Simulation summary

formula; symmetry; system; method; E_vac − E_F [eV]
Fe4Ir; I4/m; (101) surface; r2SCAN; 4.20